{"compound": "Sb2F7", "space_group": "P2_1/m", "method": "r2SCAN + SOC", "spin-orbit-induced spin splitting in the valence band [meV]": 0.00, "k-linear spin-splitting coefficient of the valence band [eV Å]": 0.00, "conduction-band spin splitting [meV]": 0.00, "CB spin-splitting coefficient α [eV Å]": 0.00}